HSE06 predicts that Li<sub>4</sub>Nb<sub>4</sub>WMo<sub>4</sub>B<sub>27</sub> in P31m, No. 157 has a theoretical VBM–CBM gap of 0.00 eV. r²SCAN predicts that HfZr<sub>3</sub>Re<sub>6</sub>Zn<sub>2</sub> in P3m1, No. 156 has a G-modulus of 77 GPa and an E-modulus of 206 GPa. HSEsol gives Li<sub>4</sub>BeSe<sub>3</sub> in I4<sub>1</sub>/a, No. 88 an E<sub>form</sub> of -1.17 eV per atom. r2SCAN+U gives CoGaGeO5 in Cc a volume per atom of 9.1 Å³/atom. r2SCAN fit to orders predicts that LiCd3Co4Mn8S16 in P-4m2 (transition: Curie) has a mean-field Curie temperature from energy mapping of 569 K, a Weiss temperature θ from a fit to spin-configuration energies of -725 K and a magnon bandwidth from energy mapping of 178 meV. r²SCAN predicts that Mn<sub>2</sub>BeC in R-3m, No. 166 has a volumetric mass density of 5.40 g/cc, a cohesion energy of 4.42 eV per atom and a DOS at the Fermi level of 0.344 per eV per atom. When Cs2Te (Pnma) is measured, the ionisation energy is 3.5 eV (photoemission threshold). r2SCAN+rVV10 predicts that dicesium telluride (111) in Fm-3m, No. 225 has a VBM depth below vacuum of 3.14 eV. r²SCAN predicts that W<sub>2</sub>MnCoB<sub>2</sub> in Pmn2<sub>1</sub>, No. 31 has a highest magnetic moment on any atom of 2.04 μ_B, a saturation magnetisation μ_0M_s of 0.00 T, an absolute spin polarisation at the Fermi level of 0.00 % and an energy of the lowest non-ferromagnetic order relative to the ferromagnetic state of -13 meV per magnetic atom. r2SCAN+rVV10 predicts that Ni<sub>2</sub>Sc<sub>2</sub>Te<sub>5</sub> in C2/m, No. 12 has an E<sub>form</sub> of -0.84 eV per atom. diffusion Monte Carlo on cohesion (with LDA's fixed nodes) predicts that orthorhombic beryllium silicon nitride has a DMC atomization energy per atom of 5.87 eV per atom. r²SCAN gives Ti4Cr2AlSn in I-42d a volume per atom of 16.6 Å³/atom. r2SCAN+rVV10 gives HgBeSe<sub>2</sub> in P3, No. 143 a total magnetic moment per atom of 0.00 Bohr magnetons per atom. GGA-PBEsol predicts that CoCu in P-3m1, No. 164 has a theoretical VBM–CBM gap of 0.00 eV. AFQMC on cohesion (against r2SCAN) gives yttrium monoaluminate in Imma, No. 74 a change in cohesive energy on going from DFT to auxiliary-field QMC of 0.04 eV per atom. r2SCAN, with a core hole predicts that Ni4Sb3Te2 in P63/mmc (element: Ni) has a mean E<sub>B</sub>(Ni 2p3/2) with the core hole included of 852.75 eV and a ΔE<sub>B</sub> of Ni 2p3/2 (max − min over sites) of 0.12 eV. r2SCAN+rVV10 gives Mg4BAsSe4 in P3m1 a volumetric mass density of 4.40 g/cc, an energy above the convex hull of competing phases of 94 meV atom⁻¹, a cohesion energy of 3.85 eV per atom and a DOS at the Fermi level of 0.02 per eV per atom.